Simulation summary

When the band of the Ge-P stretch of PH2 bonded to Ge (one mode per cell) at the reacting site after the step PH3(g) → PH2* + H* (at the two atoms of one dimer (bare Ge and bare Ge)) on bare Si(001)-2×1 (simulation cell of 2.4 nm²) is calculated with PBEsol (remark: not checked against measurements; the product may have lower forms), the infrared intensity (per cell, field normal to the surface) is 0.9 km/mol. We ran PBEsol on the band of the antisymmetric C-H stretch of CH3 bonded to N (2 modes per cell) at the reacting site after the step N-H* + SiMe3(NMe2) → N-SiMe2(NMe2)* + CH4 on β-Si$_3$N$_4$(0001) covered with NH$_2$ (6.0 nm⁻²) and NH (6.0 nm⁻²) (simulation cell of 1.5 nm²) (remark: not checked against measurements; the product may have lower forms) and found that its infrared intensity (per cell, field normal to the surface) is 4.0 km/mol. We ran PBEsol on the band of the bend of OH bonded to Si (the highest in wavenumber of 3 such; one mode per cell) at the reacting site before the step O-H* + Si(nPr)(OMe)3 → O-Si(nPr)(OMe)2* + MeOH on a-SiO$_2$ (4.1 OH/nm²) (simulation cell of 1.5 nm²) (remark: not checked against measurements; one small patch, and a learned potential made the glass; rough, from few k-points) and found that its infrared intensity (per cell, summed over both in-plane directions) is 290 km/mol. When the band of the Hf-O stretch of O bonded to Hf and Si (mixed with the skeletal bend at Si bonded to three C and O; one mode per cell) at the reacting site after the step O-H* + SiMe3Cl → O-SiMe3* + HCl on hydroxylated monoclinic HfO$_2$(-111) with terminal and bridging OH densities of 2.3 and 2.3 nm⁻² respectively (simulation cell of 1.3 nm²) is calculated with r²SCAN+rVV10 (remark: not checked against measurements; the product may have lower forms; less sure, as it couples to atoms that were held), the infrared intensity (per cell, field normal to the surface) is 8.6 km/mol. When the band of the antisymmetric deformation of CH3 bonded to N (mixed with the umbrella of CH3 bonded to N; the lower in wavenumber of 2 such; 2 modes per cell) at the reacting site after the step SiMe3(NMe2) → SiMe3* + NMe2* on bare AlN(10-10) (simulation cell of 0.9 nm²) is calculated with PBEsol (remark: not checked against measurements; the product may have lower forms; rough, from few k-points), the infrared intensity (per cell, summed over both in-plane directions) is 20 km/mol.